Crystal & Space group & Case & Method & Remark & Substitution energy E_sub [eV] \\
\hline
Ag₂CuTiS₄ & #121 & Sc at the Ti position (Sc_Ti), 1 in 4 & SevenNet-l3i5 (machine-learned potential) & - & 0.1 \\
Hf5ZrTi2N4 & P1 & F substituting for N (next to 3 Hf, 2 Ti and 1 Zr), 1 in 12 & r²SCAN+D3(BJ) & - & 0.7 \\
CaZnTeO₅ & #15 & Ga at the Zn position (Ga_Zn), 1 in 4 & PBEsol & - & -0.3 \\
TaRe₃S₄Te₄ & #160 & vanadium at the Ta position, 1 in 4 & r²SCAN+SOC & doubtful: it includes the strain energy of another functional's geometry & 0.0 \\
Ti₅V₃C₂N₂ & #8 & O at the C position (O_C) (next to 3 Ti and 3 V), 1 in 4 & r2SCAN & - & -2.7 \\
ScRh₄ & #12 & Lu at the Sc position (Lu_Sc), 1 in 6 & SevenNet-0 (machine-learned potential) & - & 0.1 \\
MgCr₃VS₈ & #160 & Ti at the Cr position (Ti_Cr), 1 in 6 & PBEsol & - & -2.0 \\
Cs₂NaTlF₆ & #225 & Au at the Tl position (Au_Tl), 1 in 4 & PBEsol & - & 3.8 \\